DFT results

We ran r²SCAN on Mg₁₆Al₁₂Si in Cm and found that its resistivity × MFP, worst axis is 23.4 ×10⁻¹⁶ Ω m².
We ran r²SCAN on Y₄CuAg₂Al in R3̄m and found that its average imaginary part of the interband relative permittivity (800–2500 nm) is 25.
When NaGaHfCl6 in P-31c is calculated with HSE06, the theoretical band gap Eg is 3.6 eV.
When Li₃Bi₂NpSe₆ in C2/m is calculated with r²SCAN, the nearest-neighbour bond length d(Li–Se) is 2.75 Å, the nearest-neighbour bond length d(Bi–Se) is 2.94 Å and the nearest-neighbour bond length d(Np–Se) is 2.95 Å.
When CuNb₄S₈ in P6₃/mmc is calculated with r²SCAN, the average imaginary part of the interband relative permittivity (800–2500 nm) is 8.5.
When Zr4CuAu in P4/mmm is calculated with r²SCAN (remark: metallic, and in good metals electrons carry most of the heat), the Pugh's ratio B/G is 2.56, the longitudinal wave velocity is 4.62 km s⁻¹, the vt is 2.34 km s⁻¹, the vm is 2.62 km s⁻¹, the Debye characteristic temperature is 287 K and the glass limit of κ_lat is 0.70 W/m·K.
We ran r²SCAN on RbIrPoO6 in P312 and found that its net magnetization is 0.0 μB/atom.
We ran r2SCAN+U shifted to the HSE06 gap on Ca₂Cr₂O₇ in P1̄ and found that its refractive index (589 nm, 42° from c) is 1.95, its refractive index at 589 nm in a direction 37° from the a axis is 2.25 and its refractive index (589 nm, 56° from c) is 2.25.
When NaSeO₂Cl in P2₁/m is calculated with r2SCAN + spin-orbit coupling, the spin splitting of the valence band is 0.00 meV, the linear-in-k valence-band spin-splitting parameter is 0.00 eV Å, the spin-orbit-induced spin splitting in the conduction band is 0.00 meV and the conduction-band spin-splitting coefficient α is 0.00 eV Å.
We ran r2SCAN+rVV10 on RbKAs₃ in Fmmm and found that its abs(CQ) for K is 1.57 MHz and its K NQR frequency ν_NQR (highest line) is 0.787 MHz.
We ran r²SCAN on YZnSi in P6̄m2 and found that its average Y Bader charge is 1.68 e, its average Zn Bader charge is -0.61 e and its average Si Bader charge is -1.08 e.
When Mg₄Pt₃Ag in R3̄m is calculated with r²SCAN, the E_f is -0.7 eV atom⁻¹.
When mullite-type Bi₂Ga₄O₉ is calculated with r²SCAN, the a-axis hole effective mass is 2.6 m₀, the hole eff. mass (b direction) is 4.3 m₀ and the c-axis hole effective mass is 13 m₀.
We ran r²SCAN on Pd3Se in Cmcm and found that its zz component of the Se electric-field-gradient tensor in its principal axis system is 0.65 ×10²¹ V/m² and its electric field gradient asymmetry η at the selenium nucleus is 0.18.
When LiFeCr₄O₈ in F4̄3m is calculated with r2SCAN+U, the net magnetization is 0.1 μB/atom. As measured, Li0.5Fe0.5Cr2O4 (alloy, spinel, F-43m) has a saturation moment per atom of 0.0143 μB.
We ran r2SCAN shifted to the HSE06 gap on Mg₄(CN₂)N₂ in Pnma and found that its n (E ∥ a, λ = 589 nm) is 2.22, its nb(589 nm) is 1.97 and its index of refraction along c at a wavelength of 589 nm is 2.18.